DFT results

PBEsol+DMFT run on Ti2Nb2CN3 (P4/mmm) finished: largest lasting magnetic moment of any d shell in the paramagnetic regime = 0.138 μ_B, largest instantaneous d-electron local moment = 1.604 μ_B, quasi-particle mass in units of the bare band mass = 1.145
PBEsol+DMFT run on Fe2Ni10AsP (I4/mmm) finished: largest lasting magnetic moment of any d shell in the paramagnetic regime = 2.730 μ_B, largest instantaneous d-electron local moment = 2.893 μ_B
PBEsol+DMFT run on Ni2SnAs (Pmmn) finished: largest lasting magnetic moment of any d shell in the paramagnetic regime = 0.050 μ_B, largest instantaneous d-electron local moment = 0.985 μ_B, quasi-particle mass in units of the bare band mass = 1.218
PBEsol+DMFT run on TaMn2S6 (C2/m), neutral interstitial H atom (H(i)), supercell size: 27 atoms finished: largest lasting magnetic moment of any d shell in the paramagnetic regime = 2.774 μ_B, largest instantaneous d-electron local moment = 3.080 μ_B
PBEsol+DMFT run on Co3NiAl3 (R3m) finished: largest lasting magnetic moment of any d shell in the paramagnetic regime = 0.689 μ_B, largest instantaneous d-electron local moment = 1.536 μ_B, quasi-particle mass in units of the bare band mass = 1.982
PBEsol+DMFT run on corundum-type V2O3 (R-3c) finished: largest lasting magnetic moment of any d shell in the paramagnetic regime = 1.629 μ_B, largest instantaneous d-electron local moment = 2.062 μ_B
PBEsol+DMFT run on γ2-Mn5Al8 (R3m) finished: largest lasting magnetic moment of any d shell in the paramagnetic regime = 2.328 μ_B, largest instantaneous d-electron local moment = 2.858 μ_B
PBEsol+DMFT run on Zn-kapellasite (H6Cu3ZnO6Cl2), Cu-site Fe (Fe(Cu)), on 1 of 6 sublattice sites finished: largest lasting magnetic moment of any d shell in the paramagnetic regime = 3.814 μ_B, largest instantaneous d-electron local moment = 3.837 μ_B